Simulation summary

Task: estimate the GGA-PBEsol result for CaPbS2 in R-3m.
Answer: formation energy -1.37 eV per atom

Q: What does GGA-PBEsol give for tetragonal molybdenum(IV) oxide (remark: doubtful: it includes the strain energy of another functional's geometry)?
A: The formation energy is -1.83 eV per atom.
Experimentally, it has a formation enthalpy of -130 kcal/mol (tetragonal, TiO2 type, 298 K).

Q: What does PET-OMat-S (machine-learned potential) give for FeCo in #11?
A: The formation energy is -0.01 eV per atom.

Q: What does r²SCAN give for antifluorite Rb2S in Fm-3m?
A: The formation energy is -1.22 eV per atom.
Measurements on it find a formation enthalpy of -83.2 kcal/mol (298 K).

Q: What does r²SCAN give for Ru6YLaB4 in #191?
A: The formation energy is -0.47 eV per atom.

Task: estimate the PBE+rVV10L result for an ultrathin sheet of Ti2S3Se in #8 (1 layer) (remark: doubtful: it includes the strain energy of another functional's geometry).
Answer: formation energy -1.12 eV per atom

Task: estimate the RPBE result for HfTe2 in P-3m1 (remark: doubtful: it includes the strain energy of another functional's geometry).
Answer: formation energy -0.78 eV per atom

Task: estimate the GGA-PBE result for Ca2SrBa3K2 in #160.
Answer: formation energy 0.12 eV per atom

Task: estimate the PET-OMat-S (machine-learned potential) result for In5As2Sb3 in #160.
Answer: formation energy -0.14 eV per atom

Task: estimate the MACE-MPA-0+D3(BJ) (machine-learned potential) result for Hf4SiGe3O16 in P-43m.
Answer: formation energy -2.71 eV per atom

Q: What does MACE-MPA-0 (machine-learned potential) give for Ba3SrSn4O12 in P-42m?
A: The formation energy is -2.33 eV per atom.

Q: What does LDA give for YNbO4 in P21 (remark: doubtful: it includes the strain energy of another functional's geometry)?
A: The formation energy is -3.50 eV per atom.

Q: What does GGA-PBEsol give for Sn2CuAg2Pd3 in #25?
A: The formation energy is -0.27 eV per atom.

Task: estimate the LDA+SOC result for BiSbSTe2 in #160 (remark: doubtful: it includes the strain energy of another functional's geometry).
Answer: formation energy -0.23 eV per atom

Q: What does GGA-PBE give for Sc2GaAlO6 in R3?
A: The formation energy is -2.92 eV per atom.

Task: estimate the MACE-MPA-0 (machine-learned potential) result for RhIrO4 in #65.
Answer: formation energy -0.95 eV per atom

Task: estimate the GGA-PBEsol result for wurtzite cadmium(II) telluride.
Answer: formation energy -0.38 eV per atom
Experiment gives CdTe (F-43m) a formation enthalpy of -24.1 kcal/mol.

Q: What does GGA-PBEsol give for zincblende copper monochloride?
A: The formation energy is -0.42 eV per atom.
When CuCl (F-43m) is measured, the formation enthalpy is -137.2 kJ/mol (nantokite, 298 K).

Q: What does PBE+D2 give for Ga2S2Se in #9 (remark: doubtful: it includes the strain energy of another functional's geometry)?
A: The formation energy is -0.68 eV per atom.

Task: estimate the r²SCAN result for In5Au4Ag in #6.
Answer: formation energy -0.17 eV per atom

Q: What does PBE+D3 give for AlInS3 in #161 (remark: doubtful: it includes the strain energy of another functional's geometry)?
A: The formation energy is -0.86 eV per atom.

Q: What does LDA give for BiSnSbTe4 in #160?
A: The formation energy is -0.20 eV per atom.

Task: estimate the GGA-PBE result for Zn2HfGeO6 in R3 (remark: doubtful: it includes the strain energy of another functional's geometry).
Answer: formation energy -2.01 eV per atom

Q: What does MACE-MPA-0 (machine-learned potential) give for Co2CuAg in P-6m2?
A: The formation energy is 0.35 eV per atom.